Simulation summary

r²SCAN ΔSCF on r²SCAN+rVV10 geometries run on bare Mo(110), Mo atom (in C10H24MoN3; bonded to 3 N, and to 2 Mo of the surface) of reacted Mo(NtBu)2(NMe2)2 (split into C10H24MoN3 (on Mo) and C2H6N (on Mo)), coverage 0.65 per nm² (remark: its lab check passed, but had no case like this; other products may be lower; less sure for a transition metal in a compound) finished: Mo 3d5/2 core-level binding energy relative to EF (calibrated against one experimental peak) = 228.35 eV, Mo 3d5/2 CLS relative to the substrate component = 0.46 eV, initial-state Mo 3d5/2 chemical shift referenced to the substrate signal = 0.53 eV, Mo 3d5/2 final-state shift vs. the substrate line = -0.07 eV